First-principles data

tetragonal La2Ir3RhSi4 [P-4m2], neutral Ir-on-Rh antisite defect (Ir_Rh), 40-atom cell, from the pure elements by SCAN+rVV10 (remark: doubtful: it includes the strain energy of another functional's geometry) → defect formation energy 0.13 eV
PdTe5 [P2/m], In substituting for Pd, 1 in 4 by PET-OMat-S (machine-learned potential) → energy of substitution 0.61 eV
TaSe2 [Cm], Si substituting for Se (site 1 of 2), 1 in 24 by rVV10 → DOS within ~0.4 eV of E_F 0.542 states/eV per atom
rhombohedral NiSeS [R-3m] by rVV10 → lowest zone-centre optic mode frequency (negative when imaginary) 38.93 1/cm
tetragonal Au5CuBi4 [I4], (110) surface plane, 6.1 Å film by PBEsol (remark: doubtful) → vacuum work function 4.10 eV
tetragonal Fe2Pt5Ni3 [P4/mmm], (110) surface plane, 7.6 Å film by PBEsol → DOS within ~0.2 eV of E_F 1.351 states/eV per atom, spin polarization near the Fermi level -42.56 %, largest single-site spin moment (m_max) 3.168 μB
orthorhombic CuHg2InS4 [Pmn21], Si substituting for In (Si_In), 1 in 4 by PBEsol → energy of substitution 0.79 eV
tetragonal MgNbGa2 [P4/mmm], Zn substituting for Mg (Zn_Mg), 1 in 8 by PBEsol → energy of substitution -0.13 eV
NbV3Mo2Si4 [Amm2] by vdW-DF → DOS within ~0.4 eV of E_F 0.781 states/eV per atom
rhombohedral ordered InTe0.4Se0.4S0.2 [R3m] by r2SCAN → DOS within ~0.2 eV of E_F 0.347 states/eV per atom, G_H 12.72 GPa, Young's modulus (Voigt–Reuss–Hill average) 34.34 GPa, elastic modulus C11 71.45 GPa, elastic modulus C12 38.48 GPa, elastic modulus C13 30.81 GPa
Pb6STe2Se3 [C2/m] by HSE06 → calculated band gap 0.94 eV
cubic AuZnGe [F-43m], Hg substituting for Au (Hg_Au), 1 in 8 by SOGGA11 → DOS within ~0.4 eV of E_F 0.271 states/eV per atom